{"formula": "(2×1)-reconstructed silicon (100) surface with one chlorine atom bonded to each dimer atom", "case": "one impact of a neutral 25 eV F atom, normal incidence, aimed 0.1 Å from the highest Si atom, on a line passing 0.75 Å from an Cl 1.9 Å above the top and 0.10 Å from an Si at the top, slab at 0 K", "xc": "r²SCAN", "remark": "not checked against measurements; one trajectory, not a mean", "post-impact energy change, relaxed slab holding the F plus departed species at rest, referenced to the pristine slab plus free projectile [eV]": 1.22}
{"formula": "a-SiO2 with 1.4 free OH/nm²", "case": "one impact of a neutral 5 eV F atom, incident along the normal, aimed at a point 0.1 Å from the highest Si atom, on a line that passes 1.28 Å from O at the top and 1.96 Å from H 0.1 Å above the top, slab at 0 K", "xc": "RPBE on r2SCAN geometries", "remark": "not checked against measurements; one trajectory, not a mean; a learned potential made the glass", "post-impact energy change, relaxed slab holding the F plus departed species at rest, referenced to the pristine slab plus free projectile [eV]": -1.10}